First-principles data

Q: What does DFT (r2SCAN) give for ZnCrTiS₄ in Imma?
A: The average phonon frequency of the Zn atoms is 149 cm^-1, the average phonon frequency of the Cr atoms is 221 cm^-1, the average phonon frequency of the Ti atoms is 207 cm^-1 and the average phonon frequency of the S atoms is 268 cm^-1.

Task: estimate the DFT (r2SCAN) result for YPtSb (yttrium platinum antimonide) in F-43m.
Answer: average phonon frequency of the Y atoms 167 cm^-1, average phonon frequency of the Pt atoms 90 cm^-1 and average phonon frequency of the Sb atoms 131 cm^-1

Q: What does DFT (r2SCAN) give for Ni₃Sn₄ in C2/m?
A: The average phonon frequency of the Ni atoms is 170 cm^-1 and the average phonon frequency of the Sn atoms is 123 cm^-1.

Task: estimate the r2SCAN+rVV10 result for Ag₃TaTe₄ in P-43m.
Answer: average phonon frequency of the Ag atoms 97 cm^-1, average phonon frequency of the Ta atoms 135 cm^-1 and average phonon frequency of the Te atoms 118 cm^-1

Q: What does DFT (r2SCAN) give for KSb4F13 in I-4?
A: The average phonon frequency of the K atoms is 108 cm^-1, the average phonon frequency of the Sb atoms is 150 cm^-1 and the average phonon frequency of the F atoms is 268 cm^-1.

Q: What does DFT (r2SCAN) give for CuCrS₂ (copper chromium disulfide) in R3m?
A: The average phonon frequency of the Cu atoms is 113 cm^-1, the average phonon frequency of the Cr atoms is 227 cm^-1 and the average phonon frequency of the S atoms is 273 cm^-1.

Task: estimate the DFT (r2SCAN) result for MgZrN₂ in I4₁/amd.
Answer: average phonon frequency of the Mg atoms 289 cm^-1, average phonon frequency of the Zr atoms 211 cm^-1 and average phonon frequency of the N atoms 482 cm^-1

Task: estimate the r2SCAN+rVV10 result for La₃In₅S₁₂ in Ia-3d.
Answer: average phonon frequency of the La atoms 98 cm^-1, average phonon frequency of the In atoms 125 cm^-1 and average phonon frequency of the S atoms 231 cm^-1

Task: estimate the r2SCAN+rVV10 result for Rb₂PbTh₂Te₆ in C2/m.
Answer: average phonon frequency of the Rb atoms 70 cm^-1, average phonon frequency of the Pb atoms 55 cm^-1, average phonon frequency of the Th atoms 89 cm^-1 and average phonon frequency of the Te atoms 91 cm^-1

Q: What does DFT (r2SCAN) give for BaHg₂O₂Cl₂ in P4/mbm?
A: The average phonon frequency of the Ba atoms is 87 cm^-1, the average phonon frequency of the Hg atoms is 87 cm^-1, the average phonon frequency of the O atoms is 396 cm^-1 and the average phonon frequency of the Cl atoms is 128 cm^-1.

Task: estimate the DFT (r2SCAN) result for Ag2GaBSe4 in I-4.
Answer: average phonon frequency of the Ag atoms 73 cm^-1, average phonon frequency of the Ga atoms 172 cm^-1, average phonon frequency of the B atoms 515 cm^-1 and average phonon frequency of the Se atoms 163 cm^-1

Task: estimate the DFT (r2SCAN) result for NiAs-type chromium monoselenide.
Answer: average phonon frequency of the Cr atoms 155 cm^-1 and average phonon frequency of the Se atoms 130 cm^-1

Q: What does DFT (r2SCAN) give for C-type promethia?
A: The average phonon frequency of the Pm atoms is 148 cm^-1 and the average phonon frequency of the O atoms is 380 cm^-1.

Q: What does r2SCAN+rVV10 give for Sr₃Se₂S in P-3m1?
A: The average phonon frequency of the Sr atoms is 119 cm^-1, the average phonon frequency of the Se atoms is 126 cm^-1 and the average phonon frequency of the S atoms is 195 cm^-1.

Task: estimate the r2SCAN+rVV10 result for CuInTe2 in I-42d.
Answer: average phonon frequency of the Cu atoms 124 cm^-1, average phonon frequency of the In atoms 116 cm^-1 and average phonon frequency of the Te atoms 115 cm^-1

Task: estimate the DFT (r2SCAN) result for GeIrS in P2₁/c.
Answer: average phonon frequency of the Ge atoms 222 cm^-1, average phonon frequency of the Ir atoms 153 cm^-1 and average phonon frequency of the S atoms 310 cm^-1

Q: What does r2SCAN+rVV10 give for Hg₃ZrSe₂Cl₆ in P2₁/c?
A: The average phonon frequency of the Hg atoms is 71 cm^-1, the average phonon frequency of the Zr atoms is 174 cm^-1, the average phonon frequency of the Se atoms is 169 cm^-1 and the average phonon frequency of the Cl atoms is 154 cm^-1.

Task: estimate the DFT (r2SCAN) result for CaIr₂P₂ in P3₂21.
Answer: average phonon frequency of the Ca atoms 162 cm^-1, average phonon frequency of the Ir atoms 136 cm^-1 and average phonon frequency of the P atoms 367 cm^-1

Task: estimate the r2SCAN+rVV10 result for ordered Ba₀.₂₅Sr₀.₇₅Te in Pm-3m.
Answer: average phonon frequency of the Ba atoms 95 cm^-1, average phonon frequency of the Sr atoms 99 cm^-1 and average phonon frequency of the Te atoms 87 cm^-1

Task: estimate the r2SCAN+U result for Zn₄MnO₅ in P3m1.
Answer: average phonon frequency of the Zn atoms 183 cm^-1, average phonon frequency of the Mn atoms 197 cm^-1 and average phonon frequency of the O atoms 441 cm^-1

Q: What does DFT (r2SCAN) give for cubic lanthanum sesquioxide?
A: The average phonon frequency of the La atoms is 141 cm^-1 and the average phonon frequency of the O atoms is 329 cm^-1.

Q: What does DFT (r2SCAN) give for Ca₂AlGeP in P2₁/m?
A: The average phonon frequency of the Ca atoms is 162 cm^-1, the average phonon frequency of the Al atoms is 274 cm^-1, the average phonon frequency of the Ge atoms is 144 cm^-1 and the average phonon frequency of the P atoms is 225 cm^-1.

Q: What does r2SCAN+U+rVV10 give for Rb₂NiCl₆ in Fm-3m?
A: The average phonon frequency of the Rb atoms is 76 cm^-1, the average phonon frequency of the Ni atoms is 270 cm^-1 and the average phonon frequency of the Cl atoms is 176 cm^-1.

Task: estimate the DFT (r2SCAN) result for ScP₅ in P2₁/m.
Answer: average phonon frequency of the Sc atoms 196 cm^-1 and average phonon frequency of the P atoms 305 cm^-1